Computed values

Task: estimate the r²SCAN result for the point defect Cd_Hf in monoclinic hafnium(IV) oxide (net spin moment: 1 μB for charge +1, 0 μB for charge 0) (remark: the same atoms are lower as another defect; the host also self-traps holes; such energies were too low in their lab check).
Answer: vertical photoionization energy (hole release from charge +1) 0.97 eV